Simulation summary

Crystal; Symmetry; System; Theory; Result
Hg2Cd; I4/mmm; on the lattice of Hf2Cd; DFT (PBE); softest optical mode frequency at q = 0 (negative if unstable) 29.66 cm⁻¹
La2PbSiO6; I4/m; on the lattice of La2PbGeO6; DFT (PBE); "avg. NN distance rNN 2.027 angstrom; average distance from the Si site to its 6 nearest neighbors 1.845 angstrom"